Computed values

## HfMnCuSe4 (011) [No. 74], outermost layer half a plane of Mn, subsurface Cu
r2SCAN results
change in distance of the outermost Mn atoms from the slab midplane on relaxation: -0.66 angstrom